Computed values

According to GGA-PBEsol, FeNiGe2 (P6/mmm) (1 + 1 superlattice) has a heat of formation of -0.24 eV atom⁻¹.

At the GGA-PBEsol level, NbW5 (C2/m) shows a volume per atom of 15.9 Å^3/atom.

According to GGA-PBEsol, CrMoAs4 (P-6m2) (1 + 1 superlattice) has a volume per atom of 17.7 Å^3/atom.

At the PET-OMAD-S (machine-learned potential) level, Ti2GaN (P6_3/mmc) shows a volume per atom of 12.6 Å^3/atom.